SF4 adsorbed on bare TiN(100), coverage 0.86 per nm², reacted: split into SF (on Ti) and 3 × F (on Ti), 3 S-F bonds opened; r2SCAN+rVV10; shortest S(adsorbate)-Ti(surface) bond length: 2.46 Å; shortest F(adsorbate)-Ti(surface) bond length: 1.78 Å